We ran r2SCAN on r2SCAN+rVV10 geometries on an unsupported 8-cation-layer Hf$_{0.5}$Zr$_{0.5}$O$_2$ ($\bar{1}$01) slab cleaved from the monoclinic P21/c phase (Hf and Zr in alternate planes, with 3 NH3 taken up on each face per 35 Å² cell) (remark: not checked against measurements) and found that its surface energy (mean of both faces, relative to the crystal and free NH3 at 0 K) is 0.28 J/m², its energy relative to the bulk monoclinic (P21/c) phase and free NH3 at 0 K is 75.7 meV per cation and its energy change from the bare film (per NH3 taken up, negative if favorable) is -0.912 eV.